Calculated properties

With r²SCAN, we obtain for ZnCu3S3Cl (R3m) a 555 nm reflectivity contrast between light polarizations of 28 points. Calculations on Ru2OsAl6 (C222) with HSE06 yield a formation energy from the elements of -0.81 eV atom⁻¹. Calculations on YGeSbTe4 (Pnma) (temperature: 900, bands: hse06, carriers: holes, doping: 19) with perturbation theory (r²SCAN) yield an electronic dielectric constant supplied to AMSET of 21.3. Calculations on Rb4Mg3Hg3Te8 (I222) with r²SCAN+rVV10 yield a bulk modulus B of 20 GPa. Calculations on SiP (I4/m) (temperature: 300, carriers: holes, doping: 19) with AMSET in r²SCAN yield an AMSET-calculated hole mobility μh at 300 K of 370 cm2/V·s, an AMSET-predicted Seebeck coefficient α at nh = 10¹⁹ cm⁻³ and T = 300 K of 290 uV/K and a p-type PF_max (AMSET, 300 K) of 17.5 μW/(cm K²). Calculations on the (10-14) surface of SrCu2Ga (R-3m) with GGA-PBEsol yield a work function Φ of 3.24 eV. Calculations on HfTa3B8 (P6/mmm) with r²SCAN, with independent particles yield an extinction coefficient k of the film at 193 nm of 2.09, a film refractive index at 193 nm of 2.15 and an absorber thickness for OD = 3 at λ = 193 nm of 50 nm. With r²SCAN+rVV10, we obtain for SnZrCdS4 (Imma) a rigidity modulus of 22 GPa and a Young's modulus E of 59 GPa. With r²SCAN+rVV10, we obtain for Hg2PoSe (Pmmn) a V/N of 32.4 Å³ per atom. With an independent-particle absorption spectrum (r²SCAN+rVV10, shifted to HSE06's gap), we obtain for NbAlO3 (P-6m2) a calculated absorption onset offset E_onset − Eg of 0.43 eV, a refractive-index anisotropy at 589 nm of 1.274 and an optical constant n at 589 nm of 2.97. Calculations on MoIrGa (F-43m) with r²SCAN+rVV10 yield a V/N of 16.9 Å³ per atom. With HSE06+D3, we obtain for KLi2TaTe4 (I-42m) a net magnetic moment μ of 0.00 Bohr magnetons per atom. Calculations on Al2Zr2GeO12B2 (C2) with r²SCAN yield a rigidity modulus of 118 GPa and a Young's modulus E of 300 GPa. With r²SCAN+rVV10, we obtain for Sb3AsO6 (Pc) a formation energy from the elements of -1.39 eV atom⁻¹. Calculations on AlZnAsSe (Pmm2) with HSE06 yield a hole Fermi surface complexity factor (HSE06) of 3.1, a HSE06 hole effective mass along the lightest direction of 0.15 m₀, a HSE06 hole effective mass along the heaviest direction of 5.73 m₀, a min[E_VB1(k) − E_VB2(k)] for the top two valence bands near the VBM (HSE06) of 0.26 eV, an assured p-type complexity factor at the HSE06 level of 3.0 and an assured hole DOS mass mdh calculated with the HSE06 hybrid functional of 0.77 m₀. Calculations on Rb4Cs2O (I4/mmm) with r²SCAN yield a volumetric mass density of 2.11 g/cm^3, a formation energy with respect to competing phases of 36 meV/atom, an energy of cohesion of 1.49 eV atom⁻¹ and a DOS at the Fermi level of 0.59 per eV per atom.